fergusonite NbYO$_{4}$ [No. 15] (uniaxial [001] strain of +2.25%) was studied in SevenNet-0 (machine-learned potential), where its strain energy equals 0.692 meV atom⁻¹ and its σ (uniaxial, tension positive) equals -1.670 GPa.
SnZrSr$_{2}$O$_{6}$ [No. 87] ((100) biaxial strain, ε = -2.4%) was studied in MACE-MPA-0 (machine-learned potential), where its strain energy equals 15.40 meV atom⁻¹ and its mean in-plane stress (negative in compression) equals -7.609 GPa.